Calculated properties

LiNbO3-type ZnTiO3 in R3c, +3.6% uniaxial strain along [0001]
functional: GGA-PBEsol
strain energy: 7.423 meV atom⁻¹
uniaxial stress (+ tensile, − compressive): 6.883 GPa

Co₇Ni₂Cu in P3m1, -1.2% uniaxial strain along [0001]
functional: CHGNet 0.3.0 (machine-learned potential)
strain energy: 0.908 meV atom⁻¹
uniaxial stress (+ tensile, − compressive): -2.207 GPa

Ir₇Al₃ in C2/m, -2% biaxial strain in the (010) plane
functional: PET-OMat-S (machine-learned potential)
strain energy: 13.55 meV atom⁻¹
mean biaxial stress (tension positive): -8.217 GPa

Be₂SSe in I4̄2d, -1% biaxial strain in the (100) plane
functional: PET-OMAD-S (machine-learned potential)
strain energy: 1.365 meV atom⁻¹
mean biaxial stress (tension positive): -1.482 GPa

SnGeSSe₃ in P3m1, +1.6% biaxial strain in the (0001) plane
functional: BEEF-vdW
strain energy: 4.662 meV atom⁻¹
mean biaxial stress (tension positive): 1.681 GPa

rock-salt BaS in Fm-3m, +1.6% biaxial strain in the (111) plane
functional: MACE-MPA-0 (machine-learned potential)
strain energy: 4.079 meV atom⁻¹
mean biaxial stress (tension positive): 1.196 GPa

rock-salt MgTe, +0.5% uniaxial strain along [001]
functional: CHGNet 0.3.0 (machine-learned potential)
strain energy: 0.064 meV atom⁻¹
uniaxial stress (+ tensile, − compressive): 0.148 GPa

Fe₂Co in P3̄m1, +1.2% biaxial strain in the (0001) plane
functional: MACE-MPA-0 (machine-learned potential)
strain energy: 4.411 meV atom⁻¹
mean biaxial stress (tension positive): 4.933 GPa

Sn₄S₆SeTe in R3m, +5.4% shear strain between [11-20] and [0001]
functional: GGA-PBEsol
strain energy: 5.403 meV atom⁻¹
shear stress: 1.267 GPa

BaPd₂Ga in R3̄m, -0.5% biaxial strain in the (0001) plane
functional: MACE-MPA-0 (machine-learned potential)
strain energy: 0.468 meV atom⁻¹
mean biaxial stress (tension positive): -0.620 GPa

Na₃PuO₄ in Fmmm, +2.4% biaxial strain in the (001) plane
functional: PET-OMat-S (machine-learned potential)
strain energy: 5.749 meV atom⁻¹
mean biaxial stress (tension positive): 2.805 GPa

Ga₃Al₃P₄N₂ in P3m1, -1.2% biaxial strain in the (11-20) plane
functional: GGA-PBEsol
strain energy: 3.249 meV atom⁻¹
mean biaxial stress (tension positive): -2.660 GPa

YbLa₂O₄I in P4/mmm, +3% biaxial strain in the (001) plane, other dimensions held
functional: r²SCAN
remark: 4f levels left out
strain energy: 21.69 meV atom⁻¹
mean biaxial stress (tension positive): 5.843 GPa

LaAgW₂O₈ in I4̄, +1.5% uniaxial strain along [110]
functional: GGA-PBEsol
strain energy: 0.525 meV atom⁻¹
uniaxial stress (+ tensile, − compressive): 0.942 GPa

HfZrTiSe6 in Cm, +2% uniaxial strain along [100]
functional: r2SCAN+D3(BJ)
strain energy: 3.295 meV atom⁻¹
uniaxial stress (+ tensile, − compressive): 2.252 GPa

MnP-type NiSi in Pnma, +5.4% shear strain between [001] and [100]
functional: PET-OMAD-S (machine-learned potential)
strain energy: 13.58 meV atom⁻¹
shear stress: 6.871 GPa

NiIn₄Ag in P4/mmm, +1% biaxial strain in the (001) plane
functional: MACE-MPA-0 (machine-learned potential)
strain energy: 0.911 meV atom⁻¹
mean biaxial stress (tension positive): 0.674 GPa

HfTi2VO8 in C222, +1.6% biaxial strain in the (100) plane
functional: PET-OMat-S (machine-learned potential)
strain energy: 4.022 meV atom⁻¹
mean biaxial stress (tension positive): 3.193 GPa

In₄BAs₃Sb₂ in R3m, +1% biaxial strain in the (11-20) plane
functional: BEEF-vdW
strain energy: 1.558 meV atom⁻¹
mean biaxial stress (tension positive): 0.886 GPa

CsPbBr3 in P4/mbm, +1.2% biaxial strain in the (001) plane
functional: PET-MAD-S 1.6 (machine-learned potential)
strain energy: 1.383 meV atom⁻¹
mean biaxial stress (tension positive): 0.452 GPa

C6H6N4O2 in P-1, +2% biaxial strain in the (100) plane, other dimensions held
functional: rVV10
strain energy: 1.173 meV atom⁻¹
mean biaxial stress (tension positive): 1.017 GPa

Hg₄SSeTe₂ in I4̄, +0.8% biaxial strain in the (100) plane
functional: r²SCAN
strain energy: 0.446 meV atom⁻¹
mean biaxial stress (tension positive): 0.289 GPa

Ni₅AgIn₉ in P31m, -1% biaxial strain in the (0001) plane
functional: r²SCAN
remark: doubtful
strain energy: 2.321 meV atom⁻¹

SC16 GaAs, -4.5% uniaxial strain along [111], other dimensions held
functional: GFN1-xTB (tight binding)
strain energy: 15.26 meV atom⁻¹
uniaxial stress (+ tensile, − compressive): -5.105 GPa